Computed values

Task: estimate the r²SCAN+rVV10 result for a single Ru adatom on the Cu(100) surface whose outermost layer is one-quarter Co (remark: not checked against measurements; the added element's arrangement is assumed).
Answer: exchange diffusion barrier with a surface atom 0.805 eV